DFT results

compound; symmetry; system; functional; substitution energy [eV]
Zn2SiO5; Cm, #8; Zn-site Cu, 1/8 substitution; DFT-HSE06; 2.2
W2TiMoS8; P3m1, #156; Mo-site Bi, 1/4 substitution; rVV10; 5.8